DFT results

B3LYP-D4/C-PCM run on the aqueous cleavage of the Si-N bond of Si(NH2)2(OH)-NHSiH3 (a cluster model of silicon nitride) by F⁻, 4 further explicit waters, etchant at 1 mol/L, associative path (remark: this method missed its lab check; ωB97M-V's Si-N barriers are far below those from measured etch rates) finished: ΔG(lower → upper point) at T = 25 °C using the barrier-determining pair from ωB97M-V = 75.5 kJ mol⁻¹
B3LYP-D4/C-PCM run on water-induced Ge–Si bond scission in aqueous GeH2(SiH3)-SiH3 (a molecular model of SiGe), direct pathway with no adduct intermediate, in pure water, 6 extra water molecules treated explicitly (remark: this method missed its lab check; rough, as its top isn't a saddle; ωB97M-V's barriers for Ge and SiGe are far above those from measured etch rates) finished: ΔG(lower → upper point) at T = 25 °C using the barrier-determining pair from ωB97M-V = 194.9 kJ mol⁻¹
B3LYP-D4/C-PCM run on B(OH)F-OSi(OH)3 + H2PO4⁻ reaction in water (B–O cleavage, borosilicate glass cluster model), extra explicit waters: 3, etchant: 1 M, mechanism: associative (remark: this method missed its lab check) finished: ΔG(lower → upper point) at T = 25 °C using the barrier-determining pair from ωB97M-V = 43.0 kJ mol⁻¹
B3LYP-D4/C-PCM run on aqueous cleavage of the Si-O bond of Si(CH2Cl)(CH3)2-OSiH3 (a cluster model of a silylated oxide or low-k film) by HF with H3O⁺, explicit solvation by 3 extra waters, 1 molar etchant in preassociated form, direct channel, not via an adduct (remark: this method missed its lab check) finished: ΔG(lower → upper point) at T = 25 °C using the barrier-determining pair from ωB97M-V = 95.4 kJ mol⁻¹
B3LYP-D4/C-PCM run on the aqueous oxidation of the Si-H bond of SiH-H on an edge of a ten-atom cage cut from silicon and capped with H, as on a (100) face (a cluster model of silicon) by H2O2 with F⁻, 3 further explicit waters, etchant at 1 mol/L, its parts already together, multistep oxidation (remark: this method missed its lab check) finished: ΔG(lower → upper point) at T = 25 °C using the barrier-determining pair from ωB97M-V = 118.3 kJ mol⁻¹
B3LYP-D4/C-PCM run on aqueous cleavage of the Si-N bond of Si(OPO(OH)2)(OH)2-NHSiH3 (a cluster model of nitride in phosphoric acid) by two HF, associative route in 1 M pre-associated etchant with 3 extra explicit solvent waters (remark: this method missed its lab check; ωB97M-V's Si-N barriers are far below those from measured etch rates) finished: ΔG(lower → upper point) at T = 25 °C using the barrier-determining pair from ωB97M-V = 46.7 kJ mol⁻¹
B3LYP-D4/C-PCM run on breaking of the In-O bond in a cluster model of In2O3, In(OH)F(H2O)-OIn(OH)2(H2O), on reaction with F⁻ in the aqueous phase, explicit solvation by 3 further H2O, 1 mol dm⁻³ etchant, mechanism in which the metal first coordinates the new ligand (remark: this method missed its lab check; the metal has fewer neighbors than in many solids, so may react far more easily than its film; the metal may hold too few waters; ωB97M-V's barriers on metals are below measured ones; forms with a further bridge, which can be much lower, were left out) finished: ΔG(lower → upper point) at T = 25 °C using the barrier-determining pair from ωB97M-V = 32.6 kJ mol⁻¹
B3LYP-D4/C-PCM run on aqueous cleavage of the Si-O bond of Si(CH3)2-O in the ring Si(CH3)2O(SiH2O)3 (a cluster model of a low-k organosilicate) by acid hydrolysis with H3O⁺, extra explicit waters: 3, etchant: 1 M, mechanism: associative (remark: this method missed its lab check; probably too high, as the hydronium must stay beside the bond) finished: ΔG(lower → upper point) at T = 25 °C using the barrier-determining pair from ωB97M-V = 104.8 kJ mol⁻¹
B3LYP-D4/C-PCM run on aqueous Ga(OH)2(H2O)-AsH2 + HF reaction (Ga–As cleavage, GaAs cluster model), no further explicit waters, etchant at 1 mol/L, a path on which the metal first binds the new group (remark: this method missed its lab check; the metal has fewer neighbors than in many solids, so may react far more easily than its film; the metal may hold too few waters; ωB97M-V's barriers on metals are below measured ones) finished: ΔG(lower → upper point) at T = 25 °C using the barrier-determining pair from ωB97M-V = 81.0 kJ mol⁻¹
B3LYP-D4/C-PCM run on cleavage of the Si–N bond of the silicon nitride cluster model Si(NH2)3-NH2 by NH3 in aqueous solution, extra explicit waters: 3, etchant: 1 M, mechanism: associative (remark: this method missed its lab check; ωB97M-V's Si-N barriers are far below those from measured etch rates) finished: ΔG(lower → upper point) at T = 25 °C using the barrier-determining pair from ωB97M-V = 74.2 kJ mol⁻¹
B3LYP-D4/C-PCM run on Si–O bond cleavage in SiF3-OSiH3 (a cluster model of SiO2) by HF2⁻ in aqueous solution, no extra explicit H2O, [etchant] = 1 M, associative mechanism (remark: this method missed its lab check; with so few waters the barrier may be far off) finished: ΔG(lower → upper point) at T = 25 °C using the barrier-determining pair from ωB97M-V = 68.4 kJ mol⁻¹
B3LYP-D4/C-PCM run on H3PO4-induced breaking of the Si–O bond of Si(OH)–O on a corner of the cage Si4O6, other corners H-terminated, in aqueous solution, as a SiO2 model, extra explicit waters: 3, etchant: 1 M, mechanism: associative (remark: this method missed its lab check) finished: ΔG(lower → upper point) at T = 25 °C using the barrier-determining pair from ωB97M-V = 31.4 kJ mol⁻¹
B3LYP-D4/C-PCM run on rupture of the Si-N bond of Si(OH)3-N(SiH3)2 (cluster model of silicon nitride) in aqueous solution by H2O2 with its O-O bond kept, extra explicit waters: 3, etchant: 1 M, mechanism: associative (remark: this method missed its lab check; ωB97M-V's Si-N barriers are far below those from measured etch rates) finished: ΔG(lower → upper point) at T = 25 °C using the barrier-determining pair from ωB97M-V = 107.3 kJ mol⁻¹
B3LYP-D4/C-PCM run on aqueous InF2(H2O)-NHIn(OH)2(H2O) + HF reaction (In–N cleavage, InN cluster model), explicit solvation by 3 further H2O, 1 mol dm⁻³ etchant, mechanism in which the metal first coordinates the new ligand (remark: this method missed its lab check; the metal has fewer neighbors than in many solids, so may react far more easily than its film; the metal may hold too few waters; ωB97M-V's barriers on metals are below measured ones; forms with a further bridge, which can be much lower, were left out) finished: ΔG(lower → upper point) at T = 25 °C using the barrier-determining pair from ωB97M-V = 75.0 kJ mol⁻¹
B3LYP-D4/C-PCM run on Si–Ge bond cleavage in SiF3-Ge(GeH3)3 (a cluster model of SiGe) by OH⁻ in aqueous solution, extra explicit waters: 3, etchant: 1 M, mechanism: associative (remark: this method missed its lab check; rough, as its top isn't a saddle; ωB97M-V's barriers for Ge and SiGe are far above those from measured etch rates) finished: ΔG(lower → upper point) at T = 25 °C using the barrier-determining pair from ωB97M-V = 38.4 kJ mol⁻¹